Calculated properties

crystal; space group; system; functional; result
alpha-aluminum(III) oxide; R-3c; substitutional calcium impurity at the aluminum site complexed with a substitutional calcium impurity at the aluminum site (CaAl–CaAl), charge -1, spin 1/2, about C1 symmetry, nucleus: Al with 6 O at 1.84 to 1.99 Å, 1.85 Å from the atom with the most spin; PBEsol on HSE06 geometries; "quadrupole coupling eQVzz/h of ²⁷Al 2.82 MHz; net spin on the atom (in its Voronoi cell) -0.001 electrons"
wurtzite aluminium nitride; P6_3mc; substitutional hafnium impurity at the aluminum site complexed with a substitutional zirconium impurity at the aluminum site (HfAl–ZrAl), charge +1, spin 1/2, about C1 symmetry, nucleus: Al with 4 N at 1.86 to 1.90 Å, 5.4 Å from the atom with the most spin; HSE; "quadrupole coupling eQVzz/h of ²⁷Al -3.58 MHz; field-gradient asymmetry η 0.23; net spin on the atom (in its Voronoi cell) 0.005 electrons; net s spin on the atom (in its PAW sphere) 0.002 electrons; net p spin on the atom (in its PAW sphere) 0.002 electrons; net d spin on the atom (in its PAW sphere) 0.001 electrons"